Simulation summary

[RPBE//r²SCAN+rVV10] bare (110) face of tungsten, reaction C5H7N2* + H2 → IMe + H* at a full inhibitor layer of 1,3-dimethylimidazol-2-ylidene (bound by IMe → C5H7N2* + ½ H2; 3.4 per nm²), 1.48 nm² cell (remark: r2SCAN+rVV10 missed its lab check on layers' densities and losses): final-state energy with products adsorbed, relative to reactants at infinite separation = -0.09 eV, E(separated products) − E(separated reactants) = -0.55 eV, desorption energy of the gaseous by-product = -0.46 eV
[optB88-vdW//r²SCAN+rVV10] Si(100)-(2×1) surface with one NH₂ and one H per dimer and all NH₂ groups aligned on one side of the row, reaction Ru(tmm)(CO)3 → Ru(tmm)(CO)2* + CO (Ru(tmm)(CO)3 = tricarbonyl(trimethylenemethane)ruthenium) at a full inhibitor layer of butanethiol (bound by BuSH + NH2* → C4H9S* + NH3; 3.4 per nm²), 1.18 nm² cell (remark: not checked against measurements): final-state energy with products adsorbed, relative to reactants at infinite separation = 1.41 eV, E(separated products) − E(separated reactants) = 0.92 eV
[optB88-vdW//r²SCAN+rVV10] bare (111) face of copper, reaction HfCl4 → HfCl3* + Cl* at a full inhibitor layer of 1,3-diisopropylimidazol-2-ylidene (bound by IiPr → IiPr*; 1.3 per nm²), 1.48 nm² cell (remark: not checked against measurements): final-state energy with products adsorbed, relative to reactants at infinite separation = -0.79 eV
[rev-vdW-DF2//r²SCAN+rVV10] a-Si₃N₄ with 4.3 F/nm² and 4.3 NH/nm², reaction N-H* + Hf(NEtMe)4 → N-Hf(NEtMe)3* + HNEtMe (Hf(NEtMe)4 = tetrakis(ethylmethylamido)hafnium), 1.16 nm² cell (remark: not checked against measurements; its edge-sharing tetrahedra may be unusually reactive; one patch of a glass that a learned potential made; the slab has a lower form): final-state energy with products adsorbed, relative to reactants at infinite separation = -1.39 eV, E(separated products) − E(separated reactants) = -0.95 eV, desorption energy of the gaseous by-product = 0.44 eV